Calculated properties

Crystal & Symmetry & System & Theory & Remark & Result \\
\hline
Ag2MgSiS4 & I-4 & Si vacancy & r2SCAN with HSE06 band edges & further charges may be stable & ε(2+/+) − E$_{v}$ 0.80 eV; E$_{c}$ − ε(2+/+) 2.13 eV; ε(+/0) − E$_{v}$ 0.94 eV; E$_{c}$ − ε(+/0) 1.99 eV; ε(0/2−) − E$_{v}$ 1.17 eV; E$_{c}$ − ε(0/2−) 1.76 eV \\
Al$_{2}$Cu$_{2}$TeSe$_{3}$ & #5 & selenium vacancy, site 4c at 0.25 0.26 0.75 & r2SCAN with HSE06 band edges & further charges may be stable & ε(2+/0) − E$_{v}$ 0.47 eV; E$_{c}$ − ε(2+/0) 1.62 eV; ε(0/−) − E$_{v}$ 1.43 eV; E$_{c}$ − ε(0/−) 0.66 eV; ε(−/2−) − E$_{v}$ 2.00 eV; E$_{c}$ − ε(−/2−) 0.09 eV \\
Zn2Ti3O8 & P4332 & Li on Zn's site & DD-RSH-CAM & - & ε(0/−) − E$_{v}$ 1.81 eV; E$_{c}$ − ε(0/−) 4.00 eV \\
PdCaP$_{2}$O$_{7}$ & #74 & holmium on the calcium site & r2SCAN with HSE06 band edges & 4f levels left out & ε(+/0) − E$_{v}$ 2.08 eV; E$_{c}$ − ε(+/0) 0.29 eV \\
ZnTbCsSe$_{3}$ & #63 & zinc vacancy & HSE06 & 4f levels left out & ε(2+/0) − E$_{v}$ 0.33 eV; E$_{c}$ − ε(2+/0) 2.65 eV; ε(0/2−) − E$_{v}$ 0.98 eV; E$_{c}$ − ε(0/2−) 2.01 eV \\
NdSO$_{5}$H & #14 & hafnium on the neodymium site & r2SCAN with HSE06 band edges & 4f levels left out & ε(+/−) − E$_{v}$ 5.21 eV; E$_{c}$ − ε(+/−) 2.18 eV \\
alpha-KHF$_{2}$ & #140 & potassium vacancy & r2SCAN with HSE06 band edges & further charges may be stable & ε(0/−) − E$_{v}$ 3.03 eV; E$_{c}$ − ε(0/−) 6.37 eV \\
BaZn$_{3}$V$_{2}$O$_{10}$H$_{2}$ & #166 & nitrogen on the oxygen site, site 6c at 0 0 0.21 & HSE06 & By its imaginary polar vibration the perfect crystal would distort at 0 K, and these numbers are for the undistorted form & ε(+/0) − E$_{v}$ 0.77 eV; E$_{c}$ − ε(+/0) 3.89 eV; ε(0/−) − E$_{v}$ 1.44 eV; E$_{c}$ − ε(0/−) 3.22 eV \\
cristobalite-like GeSe$_{2}$ & #122 & nitrogen on the selenium site & r2SCAN+rVV10 with HSE06 band edges & further charges may be stable & ε(0/−) − E$_{v}$ 0.55 eV; E$_{c}$ − ε(0/−) 1.82 eV \\
NaKS & #62 & sulfur vacancy & DD-RSH-CAM & further charges may be stable & ε(2+/+) − E$_{v}$ 2.20 eV; E$_{c}$ − ε(2+/+) 2.68 eV; ε(+/0) − E$_{v}$ 3.42 eV; E$_{c}$ − ε(+/0) 1.46 eV \\
Be$_{2}$CdSe$_{3}$ & #43 & indium on the cadmium site & HSE06 & - & ε(+/0) − E$_{v}$ 2.64 eV; E$_{c}$ − ε(+/0) 0.71 eV; ε(0/−) − E$_{v}$ 2.65 eV; E$_{c}$ − ε(0/−) 0.69 eV \\
ordered Ga$_{0.5}$Al$_{0.5}$Sb & #115 & antimony vacancy & r2SCAN+rVV10 with HSE06 band edges & - & ε(2−/3−) − E$_{v}$ 0.73 eV; E$_{c}$ − ε(2−/3−) 0.37 eV \\
NbLi$_{7}$O$_{6}$ & #146 & chlorine on the oxygen site, site 9b at 0.05 0.35 0.93 & HSE06 & The perfect crystal gains by a distortion that a defect or a carrier set off in another calculation, so it is probably unstable at 0 K, and these numbers are for the undistorted form & ε(+/0) − E$_{v}$ 4.26 eV; E$_{c}$ − ε(+/0) 1.10 eV \\
ordered Hf$_{0.5}$Zr$_{0.5}$O$_{2}$ & #7 & tantalum on the hafnium site adjacent to gallium on the hafnium site, an ordered alloy & PBE0 & some electrons of Ga_Hf–Ta_Hf(-4) may be the host's own; the host may rearrange around Ga_Hf–Ta_Hf(-4) & ε(2−/4−) − E$_{v}$ 5.68 eV \\
Li$_{3}$BS$_{3}$ & #62 & lithium vacancy, site 8d at 0.17 0.51 0.6 & r2SCAN with HSE06 band edges & further charges may be stable & ε(0/−) − E$_{v}$ 1.40 eV; E$_{c}$ − ε(0/−) 2.73 eV \\
γ-Ca$_{2}$GeO$_{4}$ & - & lithium on the calcium site, site 4a at 0 0 0 & r2SCAN with HSE06 band edges & further charges may be stable & ε(0/−) − E$_{v}$ 1.78 eV; E$_{c}$ − ε(0/−) 3.68 eV \\
YInF6 & Fm-3m & S on F's site & r2SCAN with HSE06 band edges & further charges may be stable & ε(0/−) − E$_{v}$ 5.09 eV; E$_{c}$ − ε(0/−) 3.20 eV \\
4H-SiC & P63mc & Al on C's site, site 2b at 1/3 2/3 0.44 & r2SCAN with HSE06 band edges & - & ε(3+/2+) − E$_{v}$ 0.47 eV; E$_{c}$ − ε(3+/2+) 2.67 eV; ε(2+/+) − E$_{v}$ 0.74 eV; E$_{c}$ − ε(2+/+) 2.40 eV \\
Ba$_{2}$MgB$_{2}$O$_{6}$ & #166 & magnesium vacancy & HSE06 & further charges may be stable & ε(0/2−) − E$_{v}$ 0.74 eV; E$_{c}$ − ε(0/2−) 5.87 eV \\
CaCrO4 & I41/amd & Cl on O's site & r2SCAN with HSE06 band edges & - & ε(+/0) − E$_{v}$ 2.30 eV; E$_{c}$ − ε(+/0) 1.40 eV \\
GaAgTeSe & #9 & tellurium vacancy & r2SCAN+rVV10 with HSE06 band edges & - & ε(2+/0) − E$_{v}$ 0.17 eV; E$_{c}$ − ε(2+/0) 1.13 eV; ε(0/−) − E$_{v}$ 0.84 eV; E$_{c}$ − ε(0/−) 0.45 eV; ε(−/2−) − E$_{v}$ 1.02 eV; E$_{c}$ − ε(−/2−) 0.27 eV \\
ZrP2S6 & P42/m & S vacancy, site 4j at 0.18 0.84 0 & DD-RSH-CAM & From another starting structure this defect rearranged the whole cell, so a lower form exists, its energies are upper limits, and its levels may be wrong & ε(2+/+) − E$_{v}$ 0.21 eV; E$_{c}$ − ε(2+/+) 2.83 eV; ε(+/0) − E$_{v}$ 0.69 eV; E$_{c}$ − ε(+/0) 2.35 eV \\
Ba4B2ON4 & Cmce & O vacancy & HSE06 & further charges may be stable & ε(2+/+) − E$_{v}$ 1.84 eV; E$_{c}$ − ε(2+/+) 2.16 eV; ε(+/0) − E$_{v}$ 3.20 eV; E$_{c}$ − ε(+/0) 0.80 eV \\
Ta$_{3}$Ba$_{2}$CsO$_{10}$ & #123 & nitrogen on the oxygen site, site 2e at 0 0.5 0.5 & r2SCAN with HSE06 band edges & further charges may be stable & ε(0/−) − E$_{v}$ 1.49 eV; E$_{c}$ − ε(0/−) 1.89 eV \\